Simulation summary

Crystal & Symmetry & Case & Method & Calculated band gap [eV] \\
\hline
tetragonal Pb2HfRuO6 & I4/m, #87 & (100) surface plane, thickness t = 8.5 Å & PBEsol & 0.0 \\
tetragonal TiNiGe2 & P4/nmm, #129 & (101) surface plane, thickness t = 10.1 Å & HSE06 & 0.0 \\
tetragonal NiCu2Zn3 & P4/mmm, #123 & - & MS-PBEl & 0.0 \\
RbCuFCl2 & I4/mcm & - & HSE06 & 0.0 \\